Simulation summary

| Crystal | Symmetry | Case | Method | Lowest zone-center optical phonon frequency (negative if imaginary) [cm^-1] |
|---|---|---|---|---|
| rhombohedral InAl₃PSb₃ | R3m, no. 160 | -1% uniaxial deformation along [11-20] | PBEsol | 38.37 |
| rhombohedral RbBa₂TlI₆ | R3, no. 146 | - | PET-MAD-S 1.6 (machine-learned potential) | 19.46 |